Simulation summary

| crystal | space group | method | a [Å] | unit-cell parameter c [Å] | crystal density [g/cm3] | avg. NN distance r_NN [Å] |
|---|---|---|---|---|---|---|
| Ge6SnSe8 | R-3, rhombohedral | r²SCAN+rVV10 | 9.191 | 15.91 | 5.076 | 2.538 |